## amorphous 3:1:2 indium-gallium-zinc oxide, In atom (bonded to 5 O at 2.08 to 2.27 Å), defect-free, quenched sample 7
r2SCAN with semicore states results
remark: such values missed their lab check, which had only other elements; a learned potential made the glass
¹¹⁵In quadrupole coupling C_Q (eQV_zz/h): -228 MHz

## SiO/IrSi(011), Si-terminated, axes b < a < c
detailed balance with unit sticking on r2SCAN+rVV10//rev-vdW-DF2 results
remark: the same calculation in rev-vdW-DF2 missed its lab check on binding energies
lg(k_des/s⁻¹) at T = 200 °C: -21.5
lg(k_des/s⁻¹) at T = 300 °C: -14.8
lg(k_des/s⁻¹) at T = 400 °C: -10.2

## pristine surface of amorphous InGaZnO₄, N atom (bonded to 2 C and Zr, and to In of the surface) of intact adsorbed Zr(NMe2)4, coverage 0.86 per nm²
r2SCAN ΔSCF on r2SCAN+rVV10 geometries results
remark: its lab check passed, but had no case like this; one small patch, and a learned potential made the glass; partly dissociated, with a bond stretched by over 18%
nitrogen 1s ionisation energy referred to the adsorbate-free surface's vacuum level after calibration against a single measured line: 403.82 eV

## amorphous SiO₂ film surface with an areal OH density of 4.1/nm², bis(ethylcyclopentadienyl)ruthenium adsorbed on a full inhibitor layer of bis(dimethylamino)dimethylsilane (bound by SiMe2(NMe2)2 + H* → SiC4H12N* + C2H7N; 2.1 per nm²), 1.45 nm² cell
rev-vdW-DF2//r2SCAN+rVV10 results
remark: not checked against measurements; one patch of a glass that a learned potential made; the slab has a lower form
adsorption energy of the intact molecule, negative when bound: -0.75 eV

## overall reaction WO₂Cl₂ (g) + 5SiH₂Cl₂ (g) → WSi₂ (s) + SiCl₂ (g) + 2SiO (g) + 10HCl (g)
ωB97M-V with measured sublimation enthalpies and rev-vdW-DF2's formation energy of the solid results
remark: this method missed its lab check
heat of reaction at 298 K (ΔH): 8.91 eV

## baddeleyite (ZrO₂), V_{O}–Ga_{Zr} complex, charge -1, on the O site with 3 Zr at 2.05 to 2.16 Å, atom: O with 1 Ga at 2.08 Å and 3 Zr at 2.20 to 2.27 Å, 2.1 Å from the defect
HSE06 ΔSCF on r2SCAN geometries results
remark: such values missed their lab check
O 1s BE shift referenced to the same crystallographic site in the pristine host: -0.43 eV
O 1s binding energy minus its site-averaged value in the defect-free lattice: -0.18 eV

## O interstitial in 4:1:1 (In:Ga:Zn) amorphous In-Ga-Zn oxide, Fermi level at the conduction band minimum, against ½O2
DD-PBE0 results
remark: a learned potential made the glass; not checked against measurements, and a related check on crystals missed
σ(E_f) over sites, q = 0: 0.27 eV
σ(E_f) over sites, q = -2: 0.39 eV

## SiH2(NEt2)2 adsorbed on Si(100)-(2×1), with one OH and one H on each dimer, and every OH on the same side of the row, coverage 0.42 per nm², intact
r2SCAN+rVV10 results
surface distortion energy: 0.15 eV
adsorbate contribution to the deformation energy: 0.14 eV
interaction energy of the strained adsorbate and surface in the distortion/interaction analysis: -1.09 eV
E_c^nl contribution to E_ads: -0.48 eV

## a-GaZnO (Ga:Zn = 5:1), Ga atom (bonded to 5 O; 2.67 Å from the defect) at an O vacancy holding one H (charge -1; as H on metal; the missing O was bonded to 3 Ga; nearest metals Ga at 1.5 Å, Ga at 1.7 Å, Ga at 2.1 Å, Ga at 3.2 Å and Ga at 3.4 Å)
LAK on r2SCAN geometries results
remark: such values missed their lab check; a learned potential made the glass; metals trap two of the electrons, and in HSE06 such forms are almost never as stable as charge +1
quadrupole interaction constant C_Q of the ⁷¹Ga nucleus: 12.9 MHz

## 4H-SiC (No. 186), Cu_{Si}, on the hexagonal site of Si, net spin 1 μB at charge -2 and 0 μB at charge -3
r2SCAN + one-dimensional multiphonon theory with HSE06 coupling results
remark: such values missed their lab check badly, and real capture can be far faster
σ_n(T = 300 K) for direct multiphonon capture of an electron at a defect of charge -2: 2.1e-19 cm²

## amorphous In-Ga-Zn oxide (In:Ga:Zn = 5:1:3), O atom (neighbours In at 2.11 Å (which has 5 O), In at 2.14 Å (6 O), In at 2.15 Å (4 O), In at 2.17 Å (5 O); 2.64 Å from the defect) at an O vacancy (charge +1; the missing O was bonded to 4 In; nearest metals In at 2.0 Å, In at 2.4 Å, In at 2.6 Å, In at 2.6 Å and Zn at 3.3 Å)
HSE06 on r2SCAN geometries results
remark: a learned potential made the glass; it may ionize in a larger cell
s-orbital spin population in the atom's PAW sphere: 0.010 electrons
n_p↑ − n_p↓ within the atomic PAW sphere: 0.048 electrons

## gaseous WO2(OMe), name: methoxodioxotungsten
ωB97X-D3(BJ) results
Hirshfeld charge q(W): 0.81 e
Hirshfeld net atomic charge of each oxygen atom bonded only to the central tungsten atom: -0.36 e
Hirshfeld charge on the methoxy ligand: -0.08 e
Hirshfeld spin population on the W atom: 0.98
unpaired spin population on each terminal O of the central W from Hirshfeld analysis: 0
Hirshfeld spin population of the methoxide ligand: 0.01

## OsSi (Pm-3m), interstitial C
r²SCAN results
remark: not checked against measurements
defect formation energy relative to the lowest-energy C site at the Os-rich limit where a native defect becomes spontaneous: 1.34 eV
defect formation energy relative to the lowest-energy C site at the Si-rich limit where a native defect becomes spontaneous: 1.24 eV
ΔE_f relative to the most stable C site (midpoint chemical potentials): 0.54 eV

## Al substituting for Cu at the metastable form of the Σ5 (310)[001] symmetric tilt grain boundary in θ-CuAl2, one antisite atom per 0.91 nm²
RPBE results
remark: not checked against measurements
Rice-Wang change in cleavage energy per antisite atom, negative when the antisite atom embrittles, with the atom at its minimum-energy site on either fracture surface: -0.51 eV

## gas-phase dissociation SiMe3Br → SiMe2Br + CH3
B2GP-PLYP-D3(BJ)//ωB97X-D3(BJ) results
remark: not checked against measurements
bond dissociation energy at 0 K: 3.83 eV

## gaseous 1,3-C4F6, name: hexafluoro-1,3-butadiene
B2GP-PLYP-D3(BJ)//ωB97X-D3(BJ) results
remark: not checked against measurements; spin-contaminated
first VDE of the corresponding monoanion: 1.77 eV

## gas-phase reaction GeMe3(NEtMe) → GeMe3(NHMe) + C2H4
ωB97M(2)//PBE0-D3(BJ) results
remark: not checked against measurements
one-step enthalpy of the transition state relative to the reactants at 298 K: 258.6 kJ/mol

## a-InZnO (In:Zn = 1:5), O atom (bonded to 1 In and 3 Zn at 1.97 to 2.20 Å), defect-free, quenched sample 2
HSE06 on r2SCAN geometries results
remark: such values missed their lab check; a learned potential made the glass
¹⁷O quadrupolar coupling constant C_Q: 2.36 MHz

## single Ru adatom on the hcp Ru (101̄1) surface, in a larger cell of 144 sites, ideal cut, lowest-energy termination
RPBE results
remark: not checked against measurements
formation energy E_f, bulk reference: 0.75 eV

## missing O atom near the interface of amorphous HfO₂ with amorphous Al₂O₃, 4.1 Å into the amorphous HfO2 from interface 2, at a site bonded to 3 Hf
HISS results
remark: one site in one model; a lower structure may be missing; the same calculation in HSE06 missed its lab check
effective electron correlation energy, U_eff, of the defect in charge state +1: 0.09 eV

## pair of neutral Li and Cl atoms in vacuum, lowest electronic state found, relative to the separate atoms
scalar-relativistic r2SCAN results
remark: not checked against measurements
interatomic potential energy U(r) at r = 0.6 Å: 97.34 eV
interatomic potential energy U(r) at r = 0.7 Å: 61.57 eV
interatomic potential energy U(r) at r = 0.8 Å: 41.85 eV
interatomic potential energy U(r) at r = 0.9 Å: 29.30 eV
interatomic potential energy U(r) at r = 1 Å: 19.66 eV
interatomic potential energy U(r) at r = 1.1 Å: 12.09 eV

## bare TiN(100) surface, surface Ti atom (bonded to 5 N, and to F of the adsorbate; 0.1 Å below the adsorbate-free surface's top heavy atom) beside reacted hexafluoroacetylacetone (enol) (split into C5H2F5O2 (on Ti) and F (on Ti)), coverage 0.86 per nm²
PBEsol ΔSCF on r2SCAN+rVV10 geometries results
remark: its lab check passed, but had no case like this; other products may be lower
Ti 2p3/2 binding energy shift relative to the substrate peak: 0.11 eV

## Ca/F co-substituted rutile TiO₂ (1 Ti-site Ca and 2 O-site F per 8 f.u.), lowest arrangement found, stress-free, space group P1, the ideal rutile cell's axes a ≤ b, single domain at 0 K and fixed strain
r2SCAN+rVV10 with PBEsol's Born charges and ε∞ results
remark: this method missed its lab check; undoped rutile TiO2 comes out much too soft
c-axis relative permittivity between −1 and +1 MV/cm: 70.1
induced polarization P_ind at E = 1 MV/cm (along c, stiffer polarity): 5.90 μC/cm²
energy storage density at 1 MV/cm in the stiffer direction along the c axis: 2.90 J/cm³
field-induced polarization at 1 MV/cm along c (softer field polarity): 6.34 μC/cm²
electrostatic energy density stored under a field of 1 MV/cm applied in the softer sense of the c axis: 3.19 J/cm³

## gaseous SeI2, name: selenium diiodide
PBE0-D3(BJ)//ωB97X-D3(BJ) results
remark: not checked against measurements
vertical ionization potential: 8.37 eV
adiabatic ionisation energy: 8.37 eV
electron affinity (adiabatic): 2.55 eV

## clean silicon (001) surface with a 2×1 reconstruction, reaction C2H2(g) → C2H2* (addition to dangling bonds; one C atom bonds to each site) at neighbouring atoms of two dimers in one row (bare Ge and bare Ge), 2.36 nm² cell
transition-state theory on HSE06-D3(BJ)//r2SCAN+rVV10 results
remark: r2SCAN+rVV10 missed its lab check on barriers; a state with two lone dangling bonds may have a lower, spin-polarized form
log₁₀ of the first-order rate constant for reaction from the adsorbed state, in s⁻¹, at 800 °C: 10.4
log₁₀ of the first-order rate constant for reaction from the adsorbed state, in s⁻¹, at 1000 °C: 10.6

## polar orthorhombic (Pca21) HfO2 with Ce on 6.25% of the cation sites, (111) film at -2% biaxial strain, one quasi-random Hf30Ce2O64 cell, single domain, axis 1 the long one and 3 along the polarization as counted from fluorite
GGA-PBEsol results
remark: not checked against measurements
elastic stiffness constant C44: 90 GPa
elastic stiffness constant C55: 94 GPa
elastic stiffness constant C66: 133 GPa

## dissociation of adsorbed Al(N(CH₃)₂)(Me-amd) into Al(N(CH₃)₂)* and Me-amd* on Al/Rh-terminated RhAl(110), Me-amd: N,N'-dimethylacetamidinate
rev-vdW-DF2 results
length of the breaking Al-N bond in the transition state: 2.60 Å
ν_imag of the transition state (magnitude, slab frozen): 151 cm⁻¹
net Bader charge of the adsorbate at the transition state: 0.31 e
ΔZPE‡ (forward): -0.02 eV

## La-Ga compound LaGa₂ (No. 191), r2SCAN structure
LAK + Boltzmann transport with a constant relaxation time results
remark: the same calculation in r2SCAN missed its lab check on Hall coefficients for a constant mean free path; the lattice has imaginary phonons at 295 K in one or more functionals; a component's sign depends on the scattering that is assumed
normal Hall coefficient at 295 K (low field along a, negative for n-type conduction): 3.01 ×10⁻¹⁰ m³/C
R_H (ordinary, B → 0, B ∥ c, T = 295 K, negative if electron-like): 2.74 ×10⁻¹⁰ m³/C
direction-averaged ordinary low-field Hall coefficient R_H at 295 K (negative for electrons): 2.92 ×10⁻¹⁰ m³/C

## Σ55 (756)[11-2] symmetric tilt grain boundary in fcc Rh
r²SCAN results
remark: not checked against measurements
work of separation relative to the crystal's relaxed free surfaces: 3.66 J/m²
single-crystal cleavage work parallel to the boundary planes: 4.89 J/m²

## amorphous 2:1:2 indium-gallium-zinc oxide, In atom (bonded to 5 O at 2.12 to 2.17 Å), defect-free, quenched sample 1
r2SCAN with semicore states results
remark: such values missed their lab check, which had only other elements; a learned potential made the glass
¹¹⁵In quadrupole coupling C_Q (eQV_zz/h): 203 MHz

## amorphous 3:1:1 indium-gallium-zinc oxide, Zn atom (neighbours O at 1.89, 1.95 and 1.99 Å; H at 1.76 Å; nearest metal Zn at 2.77 Å; 1.76 Å from the defect) at an O vacancy holding one H (charge -1; as H on metal; the missing O was bonded to 2 In and 1 Zn; nearest metals In at 1.6 Å, In at 2.1 Å, In at 2.2 Å, Zn at 2.6 Å and Zn at 3.1 Å)
r²SCAN results
remark: such values missed their lab check; a learned potential made the glass; it may ionize in a larger cell; metals trap two of the electrons, and in HSE06 such forms are almost never as stable as charge +1
C_Q(⁶⁷Zn): -24.2 MHz
quadrupolar asymmetry parameter η_Q: 0.85

## H interstitial near the amorphous HfO₂/amorphous InGa₃Zn₂O₈ interface, 0.9 Å into the amorphous InGa3Zn2O8 from interface 1, bonded to 1 O at charge +1, bonded to 1 O at charge -1
HISS results
remark: one site in one model; one charge is only metastable; includes a wider rearrangement of the stack; the H stays a proton, with its electrons on the stack's own atoms; the same calculation in HSE06 missed its lab check
Fermi level above the amorphous InGa₃Zn₂O₈ VBM at which charge states +1 and 0 have equal formation energy: 5.94 eV